DFT results

IGZO (InGaZnO4) (P2/m), interstitial hydrogen atom next to a missing zinc atom, no cation disorder, lowest-energy defect geometry at each charge by r2SCAN (remark: not checked against measurements) → P_min (q = -1, E_F at VBM), lowest principal value of the elastic dipole tensor P_ij (P > 0 for expansion) -8.7 eV, intermediate principal value of the elastic dipole tensor (positive = expansive) for charge state -1, Fermi level at the VBM -0.6 eV, highest elastic dipole principal value for the defect with charge -1, Fermi level at the top of the valence band (expansion positive) 0.5 eV